Simulation summary

an extra Ge atom in amorphous NbN, relaxed from the largest voids, mean over sites; r²SCAN (remark: this method missed its lab check; a learned potential made the glass; the glass settled further at some sites; single hops understate the barrier to diffusion); single-hop diffusion barrier, easiest hop: 2.03 eV; E_sol(TS) of the lowest-barrier hop, ref. bulk Ge: 3.31 eV
interstitially incorporated Pt in amorphous Ti₃₈B₂₅N₃₇, geometry-optimized from the largest cavities, site average; PBEsol on r²SCAN geometries (remark: the same calculation in r2SCAN missed its lab check; a learned potential made the glass; other atoms move most in some hops; some hops don't start from their lowest state; single hops understate the barrier to diffusion); single-hop diffusion barrier, easiest hop: 1.26 eV; E_sol(TS) of the lowest-barrier hop, ref. bulk Pt: 1.65 eV